compound	space group	method	CIE L*	CIE a*	b* (CIELAB color)	chroma in the CIE L*a*b* colour space
trigonal Nb₃W₂Mo₄	P3̄m1	DFT (r2SCAN)	81	3	-1	3
cubic Fe₂TaGe	Fm3̄m	DFT (r2SCAN)	75	1	2	2
Sc2Hf2Zr5	C2/m	DFT (r2SCAN)	78	3	4	5
orthorhombic Ir₅Pt	Cmmm	DFT (r2SCAN)	89	1	0.00	1
hexagonal Hf₂AgZn₆	P6/mmm	DFT (r2SCAN)	78	0.00	5	5
trigonal ordered Hf₀.₂Ti₀.₈Se₂	P3̄m1	r2SCAN+rVV10	69	3	14	14
Hf5IrZn4	P4/mmm	DFT (r2SCAN)	80	-1	4	4
Nb4AuC2S	P-6m2	DFT (r2SCAN)	78	2	4	5
hexagonal La₂Pd₃Sb	P6₃/mmc	DFT (r2SCAN)	78	0.00	2	2
monoclinic ordered Sc₃SiSe₁.₅S₀.₅	C2/m	DFT (r2SCAN)	69	1	8	8
tetragonal Zr₅Ru₄Pd	P4/mmm	DFT (r2SCAN)	75	2	3	4
trigonal ScRh₃Zn₂	P3̄m1	DFT (r2SCAN)	76	-1	3	3
tetragonal Rh₃PtGa₄	I4/mmm	DFT (r2SCAN)	73	-2	0.00	2
trigonal K₃Cu₂PdBr₉	P3̄m1	r2SCAN+U+rVV10	63	-3	46	46
tetragonal TiCrPt₆	P4/mmm	DFT (r2SCAN)	82	0.00	-3	3
hexagonal TaV₂B₆	P6/mmm	DFT (r2SCAN)	80	2	14	14
trigonal V₆C₂N	P3̄1m	DFT (r2SCAN)	81	-1	3	4
BaInGeF	P4/nmm	r2SCAN+rVV10	76	-3	5	6
orthorhombic Mg₅Ag₂In₂	Cmce	DFT (r2SCAN)	94	0.00	0.00	0.00
tetragonal ScHfRh	P4/nmm	DFT (r2SCAN)	77	0.00	6	6
tetragonal La₂AuZn₃Ge₄	P4̄m2	DFT (r2SCAN)	81	0.00	0.00	1
monoclinic Zr₃Pd₂Al₄	C2/m	DFT (r2SCAN)	76	0.00	5	5
Ta4W3	Cm	DFT (r2SCAN)	78	0.00	2	2
BaCaAg4	P6/mmm	DFT (r2SCAN)	83	1	1	2